tetragonal Hf0.5Zr0.5O2:Mg,Nb (P42/nmc, 6.25% Mg and 12.5% Nb relative to all cations), zero pressure, one Hf13Zr13Nb4Mg2O64 SQS by r²SCAN+rVV10 (remark: the tetragonal cell is distorted, and is tetragonal only on average) => mean Born effective charge of Nb 6.23 e, mean Born effective charge of Hf 5.32 e, mean Born effective charge of Zr 5.38 e, mean Born effective charge of Mg 2.34 e, mean Born effective charge of O -2.64 e